Calculated properties

transition-state theory on optB88-vdW//r²SCAN+rVV10 (no better than guessing on published processes) run on bare TiN(100) versus amorphous SiO2 with 4.1 OH per nm², initial uptake of dicarbonyl(cyclopentadienyl)cobalt with no inhibitor, precursor gas at 10 Pa (remark: r2SCAN+rVV10 missed its lab check on sticking probabilities; first steps on ideal surfaces, not a film's selectivity; one patch of a glass that a learned potential made; the slab has a lower form; this approach missed its lab check on selectivity; uptake on SiO2 may be too low; uptake on TiN(100) may be too high) finished: log10 of the uptake rate on TiN(100) over that on SiO2 at 150 °C = 14.1, log10 of the uptake rate on TiN(100) over that on SiO2 at 250 °C = 12.3